| Formula | Symmetry | experiment | Functional | Result |
|---|---|---|---|---|
| monoclinic C4K2N4Ni | P2_1/c | density 1.875 g/cm³ | r²SCAN | density ρ 1.87 g/cm3; decomposition energy (negative if stable) 76 meV atom⁻¹; E_coh 5.29 eV atom⁻¹ |
| tetragonal O6PbSn2 | P4_2/mnm | - | the study of doping limits (r²SCAN, against HSE06's band edges) | p-type Fermi-level pinning energy above the valence-band maximum 0.50 eV; CBM energy minus n-type Fermi-level pinning energy -2.13 eV |